Calculations on WSi2(110)/Si(001) contact with Sb dopant atoms on interfacial Si sites (2D concentration of 1.12×10¹⁴ atoms per cm²) with r²SCAN (remark: a nearly equal site gives another shift; an idealized interface; this method failed its lab check) yield an electron Schottky barrier height of 0.45 eV and a p-type SBH of 0.33 eV. Calculations on a ZrRh3(100)/Sb2Se3(100) stack with r2SCAN+rVV10 with HSE06 band edges (remark: this method failed a lab check: a barrier's change between two metals on one substrate) yield an n-type Schottky barrier height of 1.10 eV and a p-type Schottky barrier height of 0.24 eV. With r2SCAN+rVV10 with HSE06 band edges, we obtain for a ThIr5(0001)/SrN2O6(111) stack (remark: this method failed a lab check: a barrier's change between two metals on one substrate) an n-type Schottky barrier height of 0.73 eV and a p-type Schottky barrier height of 5.05 eV. Calculations on the TiN/CdSe(0001) metal-semiconductor junction with r2SCAN with HSE06 band edges (remark: this method failed a lab check: a barrier's change between two contacts on one III–V crystal; this method failed a lab check: a barrier's change between two nitrides or other such compounds on Si or Ge) yield an n-type Schottky barrier height of -0.25 eV and a p-type Schottky barrier height of 1.66 eV. Calculations on the V3Sn/AlN(10-10) metal-semiconductor junction with r2SCAN with HSE06 band edges (remark: this method failed its lab check) yield an n-type Schottky barrier height of 2.13 eV and a p-type Schottky barrier height of 3.48 eV. Calculations on a V3Sn(111)/RbTmO2(0001) stack with r2SCAN+rVV10 with HSE06 band edges (remark: this method failed a lab check: a barrier's change between two metals on one substrate; 4f levels left out) yield an n-type Schottky barrier height of 4.33 eV and a p-type Schottky barrier height of 0.78 eV. Calculations on amorphous Al0.9P0.1O1.6 on 4H-SiC with r2SCAN with hybrid band edges (remark: a learned potential made the glass; this method failed a lab check: barrier for electrons) yield a conduction-band edge of Al0.9P0.1O1.6 above that of 4H-SiC of 1.355 eV. With r2SCAN+rVV10 with HSE06 band edges, we obtain for a NdB6(111)/CaSb2O6(11-20) stack (remark: this method failed a lab check: a barrier's change between two metals on one substrate; 4f levels left out) an n-type Schottky barrier height of 0.78 eV and a p-type Schottky barrier height of 4.02 eV. With r2SCAN with HSE06 band edges, we obtain for YSn3 on In2AsP(001) (remark: this method failed its lab check) an n-type Schottky barrier height of -0.32 eV and a p-type Schottky barrier height of 1.07 eV. Calculations on a film of Cr(110) on Si2N2O(010) with r2SCAN+rVV10 with HSE06 band edges yield an n-type Schottky barrier height of 3.70 eV. Calculations on Rh(111) on WO3(001) (monoclinic tungsten trioxide structure) with r2SCAN+rVV10 with HSE06 band edges yield an n-type Schottky barrier height of 0.35 eV. With r2SCAN+rVV10 with HSE06 band edges, we obtain for an Ag3Sn(021)/SnS2(0001) stack (remark: this method failed a lab check: a barrier's change between two metals on one substrate) an n-type Schottky barrier height of 0.24 eV and a p-type Schottky barrier height of 2.04 eV. With r2SCAN+rVV10 with HSE06 band edges, we obtain for Rh(111) on ZnWO4(010) (wolframite structure) an n-type Schottky barrier height of 0.83 eV. With r2SCAN with hybrid band edges, we obtain for a GaN channel with a Hf0.7Pr0.3O1.35N0.34 dielectric (remark: a learned potential made the glass; this method failed a lab check: barrier for electrons; 4f levels left out) a conduction-band edge of Hf0.7Pr0.3O1.35N0.34 above that of GaN of 1.38 eV. With r2SCAN with HSE06 band edges, we obtain for the RuZn3/6H-SiC(0001) metal-semiconductor junction (remark: this method failed its lab check) an n-type Schottky barrier height of 1.60 eV and a p-type Schottky barrier height of 1.31 eV. With r2SCAN+rVV10 with HSE06 band edges, we obtain for a film of W(110) on MgF2(101) an n-type Schottky barrier height of 3.02 eV. Calculations on the Rh2Si/Si(111) metal-semiconductor junction, with H segregated at the interface with r2SCAN with HSE06 band edges (remark: this method failed its lab check) yield an n-type Schottky barrier height of 0.71 eV and a p-type Schottky barrier height of 0.41 eV. With r2SCAN with HSE06 band edges, we obtain for the HfSi2/Si(100) metal-semiconductor junction, with Al segregated at the interface (remark: this method failed its lab check) an n-type Schottky barrier height of 0.52 eV and a p-type Schottky barrier height of 0.60 eV. Calculations on an ErAs(100)/WS2(0001) stack with r2SCAN+rVV10 with HSE06 band edges (remark: this method failed a lab check: a barrier's change between two metals on one substrate; 4f levels left out) yield an n-type Schottky barrier height of 0.25 eV and a p-type Schottky barrier height of 1.26 eV. With r2SCAN with HSE06 band edges, we obtain for the Ti5Ge3/ZnTe(110) metal-semiconductor junction (remark: this method failed a lab check: a barrier's change between two contacts on one III–V crystal; this method failed a lab check: a barrier's change between two nitrides or other such compounds on Si or Ge) an n-type Schottky barrier height of 0.86 eV and a p-type Schottky barrier height of 1.10 eV. Calculations on a δ-NbN(100)/CuAlSe2(110) stack with r2SCAN+rVV10 with HSE06 band edges (remark: this method failed a lab check: a barrier's change between two metals on one substrate) yield an n-type Schottky barrier height of 1.03 eV and a p-type Schottky barrier height of 1.28 eV. Calculations on the Ir2Si/F-terminated diamond(100) metal-semiconductor junction with r2SCAN with HSE06 band edges (remark: this method failed its lab check) yield an n-type Schottky barrier height of 1.95 eV and a p-type Schottky barrier height of 3.35 eV. Calculations on the Pb/Ge(100) metal-semiconductor junction with r2SCAN with HSE06 band edges yield an n-type Schottky barrier height of 0.67 eV and a p-type Schottky barrier height of -0.02 eV. As measured, Pb on Ge has a Schottky barrier for electrons of 0.38 eV (300 K, n-type). Calculations on a Tm(0001)/cubic GaN(110) stack with r2SCAN+rVV10 with HSE06 band edges (remark: this method failed a lab check: a barrier's change between two metals on one substrate; 4f levels left out) yield an n-type Schottky barrier height of 1.03 eV and a p-type Schottky barrier height of 1.98 eV. Calculations on a Pd3Te2(010)/RuS2(100) stack with r2SCAN+rVV10 with HSE06 band edges (remark: this method failed a lab check: a barrier's change between two metals on one substrate) yield an n-type Schottky barrier height of 0.35 eV and a p-type Schottky barrier height of 1.40 eV. Calculations on a film of Ru(0001) on Si2N2O(010) with r2SCAN+rVV10 with HSE06 band edges yield an n-type Schottky barrier height of 4.23 eV. Calculations on C54-TiSi2(111)/Si(001) interface with In substituted for Si (2D concentration of 1.12×10¹⁴ atoms per cm²) with r²SCAN (remark: a nearly equal site gives another shift; an idealized interface; this method failed its lab check) yield an electron Schottky barrier height of 0.45 eV and a p-type SBH of 0.33 eV. With r2SCAN with HSE06 band edges, we obtain for the VP/c-BN(110) metal-semiconductor junction (remark: this method failed its lab check) an n-type Schottky barrier height of 3.07 eV and a p-type Schottky barrier height of 2.71 eV. With r2SCAN+rVV10 with HSE06 band edges, we obtain for a Sc2C(01-11)/AlN(10-10) stack (remark: this method failed a lab check: a barrier's change between two metals on one substrate) an n-type Schottky barrier height of 2.33 eV and a p-type Schottky barrier height of 3.31 eV. With r2SCAN+rVV10 with HSE06 band edges, we obtain for a film of Cd(0001) on polar orthorhombic hafnia-type HfO2(210) an n-type Schottky barrier height of 2.28 eV. With r2SCAN+rVV10 with HSE06 band edges, we obtain for a Sn(110)/Si3Ge(210) [diamond structure (310)] stack (remark: this method failed a lab check: a barrier's change between two metals on one substrate) an n-type Schottky barrier height of 0.52 eV and a p-type Schottky barrier height of 0.31 eV. Calculations on the Ni/α-Ga2O3(11-20) metal-semiconductor junction with r2SCAN with HSE06 band edges (remark: this method failed its lab check) yield an n-type Schottky barrier height of 1.38 eV and a p-type Schottky barrier height of 3.24 eV. As measured, Ni on Ga2O3 (β) has a Schottky barrier for electrons of 1.3 eV (Si-doped layer, ideality factor 1.07, J-V).